First-principles data

* C (space group Fd-3m), Zr on C's site, charge +1, spin 1/2, about Cs symmetry, nucleus: C with 3 C at 1.46 to 1.53 Å and 1 Zr at 1.90 Å, with the most spin, mean of 2 alike: r²SCAN on HSE06 geometries (remark: in a test radical the isotropic part was over 25% off the all-electron value) carbon-13 contact hyperfine coupling 40.9 MHz, axial component b of the carbon-13 hyperfine tensor (A∥ = a + 2b) 28.7 MHz